DFT results

crystal	space group	system	method	remark	result
NbAlMo6	P4/mmm	-	M11-L	-	mean density of states in a window of roughly ±0.2 eV centred on E_F 0.856 states/eV per atom
CoGeOS	P4/nmm	-	PBEsol+SOC	-	mean density of states in a window of roughly ±0.2 eV centred on E_F 0.475 states/eV per atom
RuAl2	Fm-3m	using the PtAl2 cell parameters	r2SCAN	-	mean density of states in a window of roughly ±0.2 eV centred on E_F 0.412 states/eV per atom; average electron speed at the Fermi level 7.715 10⁵ m/s; VRH shear modulus G 42.85 GPa; Young's modulus (Voigt–Reuss–Hill average) 114.3 GPa; elastic stiffness coefficient c11 171.1 GPa; elastic stiffness coefficient c12 86.42 GPa
Pd5Ag4	C2/m	-	r2SCAN	-	mean density of states in a window of roughly ±0.2 eV centred on E_F 0.596 states/eV per atom
Hf2ZnNi3Al2	P3m1	-	r2SCAN	-	mean density of states in a window of roughly ±0.2 eV centred on E_F 0.459 states/eV per atom
C54 TiGe2	Fddd	+3% uniaxial strain along [100]	HISS+SOC	-	mean density of states in a window of roughly ±0.2 eV centred on E_F 0.254 states/eV per atom; E_strained − E_unstrained 9.144 meV/atom; longitudinal stress in uniaxial tension (+) or compression (−) 6.297 GPa
PuAl2	Fd-3m	-	HSE06	not the ground state; doubtful: the average over energy may be far from the value at the Fermi level itself, and can even change the other way	mean density of states in a window of roughly ±0.2 eV centred on E_F 0.626 states/eV per atom
Sn6AlGaN2	Amm2	-	LDA	doubtful	mean density of states in a window of roughly ±0.2 eV centred on E_F 0.383 states/eV per atom
Co5PtNi2	I4/mmm	-	HSEsol	doubtful: the run may have ended in a false, metastable or unconverged electronic or spin state	mean density of states in a window of roughly ±0.2 eV centred on E_F 0.312 states/eV per atom; spin polarization near the Fermi level -27.88 %; largest local spin magnetic moment μ_spin 2.164 μB
Mo2RhS2Se4	P3m1	-	r2SCAN+rVV10	-	mean density of states in a window of roughly ±0.2 eV centred on E_F 0.261 states/eV per atom
Ru3Co2Rh3	Pmm2	-	SCAN+rVV10	-	mean density of states in a window of roughly ±0.2 eV centred on E_F 1.012 states/eV per atom; spin polarization near the Fermi level 4.98 %; largest local spin magnetic moment μ_spin 1.964 μB
Co2NiGa	P4/mmm	using the Pt2NiGa cell parameters	MS-B86bl	-	mean density of states in a window of roughly ±0.2 eV centred on E_F 0.674 states/eV per atom; average electron speed at the Fermi level 2.600 10⁵ m/s; spin polarization near the Fermi level -48.01 %; largest local spin magnetic moment μ_spin 1.695 μB
Pt4Ag3Sn	I4/mmm	-	PBEsol	doubtful: the k-mesh, or the interpolation on it, may be too coarse	mean density of states in a window of roughly ±0.2 eV centred on E_F 0.344 states/eV per atom
Nb2Mn	I4/mmm	-	OFR2	-	mean density of states in a window of roughly ±0.2 eV centred on E_F 0.512 states/eV per atom; average electron speed at the Fermi level 5.771 10⁵ m/s
ZrSnSe4	P2/m	-	r2SCAN+D3(BJ)	-	mean density of states in a window of roughly ±0.2 eV centred on E_F 0.165 states/eV per atom
Zr2PbP	P6_3/mmc	-1.5% equibiaxial strain in (10-10), other strain components zero	BLYP	doubtful: the average over energy may be far from the value at the Fermi level itself, and can even change the other way	mean density of states in a window of roughly ±0.2 eV centred on E_F 0.741 states/eV per atom
Heusler TiRu2Ga	-	-	PBEsol	-	mean density of states in a window of roughly ±0.2 eV centred on E_F 0.874 states/eV per atom; average electron speed at the Fermi level 3.370 10⁵ m/s; VRH shear modulus G 98.01 GPa; Young's modulus (Voigt–Reuss–Hill average) 258.3 GPa; elastic stiffness coefficient c11 342.1 GPa; elastic stiffness coefficient c12 182.8 GPa
V2Pt3	Immm	-3% biaxial strain parallel to (100)	AM05	-	mean density of states in a window of roughly ±0.2 eV centred on E_F 0.847 states/eV per atom
Y3RhAgPdGa3	P-6	-	r2SCAN+D3(BJ)	-	mean density of states in a window of roughly ±0.2 eV centred on E_F 0.750 states/eV per atom
Zr4HfSiN2	P-6m2	+2.4% equibiaxial strain in (0001), other strain components zero	HSE06	-	mean density of states in a window of roughly ±0.2 eV centred on E_F 0.542 states/eV per atom
La2Ni2Au	Cmmm	-2.4% equibiaxial strain in (001), other strain components zero	r2SCAN	-	mean density of states in a window of roughly ±0.2 eV centred on E_F 0.727 states/eV per atom; E_strained − E_unstrained 15.32 meV/atom; average in-plane normal stress (+ tensile, − compressive) -4.981 GPa
LiNi2Al	P4/mmm	using the MgNi2Al cell parameters	WC	-	mean density of states in a window of roughly ±0.2 eV centred on E_F 0.468 states/eV per atom; average electron speed at the Fermi level 4.848 10⁵ m/s
TaTi3C2Al2	Pmm2	using the TaTi3C2Si2 cell parameters	r2SCAN	-	mean density of states in a window of roughly ±0.2 eV centred on E_F 0.749 states/eV per atom
YFeB	P4/nmm	-	PBEsol	-	mean density of states in a window of roughly ±0.2 eV centred on E_F 1.025 states/eV per atom; spin polarization near the Fermi level -18.21 %; largest local spin magnetic moment μ_spin 0.752 μB; E_MAE (easy axis > 0) 0.033 meV/atom; magnetocrystalline anisotropy energy per unit volume (positive values favor an easy axis) 0.335 MJ/m³; μ_orb of the most magnetic element 0.021 μB
Ta2Au3	I4/mmm	-	SCAN	-	mean density of states in a window of roughly ±0.2 eV centred on E_F 0.533 states/eV per atom
CeIrAl4Ga2	P4/mmm	-	rev-vdW-DF2	doubtful: the run may have ended in a false, metastable or unconverged electronic or spin state	mean density of states in a window of roughly ±0.2 eV centred on E_F 1.070 states/eV per atom
Ni2AgAl4	R3m	-	r2SCAN	-	mean density of states in a window of roughly ±0.2 eV centred on E_F 0.406 states/eV per atom
HfFe2	Fd-3m	↑↑↓↓ spin order	r2SCAN	-	mean density of states in a window of roughly ±0.2 eV centred on E_F 1.048 states/eV per atom; largest local spin magnetic moment μ_spin 1.937 μB
Au7Ni	I4/mmm	-	HISS	-	mean density of states in a window of roughly ±0.2 eV centred on E_F 0.304 states/eV per atom
HfRh5	Cmmm	-1.5% biaxial strain in the (100) plane	r2SCAN	-	mean density of states in a window of roughly ±0.2 eV centred on E_F 1.058 states/eV per atom; average in-plane normal stress (+ tensile, − compressive) -5.808 GPa
AgAuCu3In	P3m1	-	r2SCAN	-	mean density of states in a window of roughly ±0.2 eV centred on E_F 0.274 states/eV per atom
ZrSnSSe3	Cm	-0.8% biaxial strain in the (100) plane	r2SCAN+D3(BJ)	-	mean density of states in a window of roughly ±0.2 eV centred on E_F 0.137 states/eV per atom; E_strained − E_unstrained 1.207 meV/atom; average in-plane normal stress (+ tensile, − compressive) -0.999 GPa